Calculated properties

We ran rev-vdW-DF2 on I substituting for Se (site 1 of 5) in Hf$_{2}$Mo$_{2}$Se$_{5}$Te$_{3}$ (space group P3m1, No. 156) (6.67% I doping) and found that its density of states within about 0.4 eV of the Fermi level is 0.505 states/eV per atom.
When P substituting for Te (next to 1 Cu and 3 Ga) in CuGaTe$_{2}$ (space group R3m, No. 160) (7.14% P doping) is calculated with vdW-DF-cx, the density of states within about 0.4 eV of the Fermi level is 0.180 states/eV per atom.
We ran PBE+D3(BJ) on N substituting for O (site 3 of 6) in CdO$_{6}$Sn$_{5}$ (space group Pm, No. 6) (16.7% N doping) and found that its density of states within about 0.4 eV of the Fermi level is 0.172 states/eV per atom.
When AgAl (space group P3m1) is calculated with PW91, the density of states within about 0.4 eV of the Fermi level is 0.313 states/eV per atom.
We ran PBE on cubic As$_{2}$Ni and found that its density of states within about 0.4 eV of the Fermi level is 0.301 states/eV per atom.
We ran PBE on the neutral C interstitial in O$_{8}$Ru$_{3}$W (space group P2/m, No. 10) (simulation box of 24 atoms) and found that its density of states within about 0.4 eV of the Fermi level is 0.488 states/eV per atom.
We ran r2SCAN on a neutral Pt antisite on the Ti site (11-fold site) in NiPtSi$_{2}$Ti$_{2}$ (space group Pmn2$_{1}$, No. 31) (simulation box of 24 atoms) and found that its density of states within about 0.4 eV of the Fermi level is 0.546 states/eV per atom.
We ran LDA on a neutral Mo vacancy in MoTi (space group Cmmm, No. 65) (simulation box of 32 atoms) and found that its density of states within about 0.4 eV of the Fermi level is 1.136 states/eV per atom.
We ran PBEsol on a neutral In vacancy in Cu$_{3}$InO$_{2}$ (space group R-3m, No. 166) (simulation box of 24 atoms) and found that its density of states within about 0.4 eV of the Fermi level is 0.160 states/eV per atom.
We ran r2SCAN on pyrite CuTe$_{2}$ and found that its density of states within about 0.4 eV of the Fermi level is 0.607 states/eV per atom.
When a neutral Pb vacancy (next to 4 Si) in Pb3Si2C (space group I-4m2) (30-atom cell) is calculated with r2SCAN+SOC, the density of states within about 0.4 eV of the Fermi level is 0.244 states/eV per atom.
We ran PBEsol on HfSi$_{4}$TiZr$_{2}$ (space group Pm, No. 6) and found that its density of states within about 0.4 eV of the Fermi level is 0.346 states/eV per atom.
We ran vdW-DF on C$_{2}$NbTa (space group R-3m, No. 166) and found that its density of states within about 0.4 eV of the Fermi level is 0.347 states/eV per atom.
When MoO$_{8}$SnV$_{2}$ (space group Immm, No. 71) is calculated with PBEsol, the density of states within about 0.4 eV of the Fermi level is 0.478 states/eV per atom, the spin polarisation near the Fermi level is 79.20 %, the largest spin moment on one atom is 1.314 μB and the energy of mixing from V3MoO8 and Sn3MoO8 in the Immm structure is 45.91 meV/atom.
When Hf$_{9}$Zr (space group P-6m2, No. 187) is calculated with PBE, the density of states within about 0.4 eV of the Fermi level is 0.898 states/eV per atom.
When Si substituting for As (next to 4 In) in As$_{2}$GaIn$_{2}$Sb (space group P3m1, No. 156) (1 in every 8 substituted) is calculated with SCAN, the density of states within about 0.4 eV of the Fermi level is 0.138 states/eV per atom.